First-principles data

Task: estimate the r2SCAN ΔSCF on r2SCAN+rVV10 geometries result for a Si atom (in C4H12NSi; bonded to N and 2 C, and to 3 Ta of the surface) of reacted SiMe2(NMe2)2 (split into C4H12NSi (on Ta), C2H5N (on Ta) and H (on Ta)) on bare Ta(110) surface (adsorbate coverage of 0.81 per nm²) (remark: not checked against measurements; other products may be lower).
Answer: core-level Si 2p3/2 binding-energy shift (relative to Si bonded to 2 N and 2 C in gaseous SiMe2(NMe2)2, after adding the adsorbate-free surface's work function) -0.87 eV, initial-state part of the Si 2p3/2 shift (relative to Si bonded to 2 N and 2 C in gaseous SiMe2(NMe2)2, after adding the adsorbate-free surface's work function) 1.92 eV and final-state (screening) part of the Si 2p3/2 shift (relative to Si bonded to 2 N and 2 C in gaseous SiMe2(NMe2)2, after adding the adsorbate-free surface's work function) -2.79 eV

Q: What does r2SCAN on HSE06 geometries give for a Mo-for-Al substitution in wurtzite AlN (charge +2, spin 1/2, about Cs symmetry, nucleus: Mo with 4 N at 1.88 to 1.95 Å, part of the defect and with the most spin) (remark: not checked against measurements)?
A: The eQV_zz/h for ⁹⁵Mo is -5.79 MHz.